Task: estimate the rVV10 result for AlInO2Cl2 (Pmm2) (remark: doubtful: the cell and its end members may not have kept one structure).
Answer: mixing energy relative to InOCl and AlOCl in the Pmmn structure 87.05 meV per atom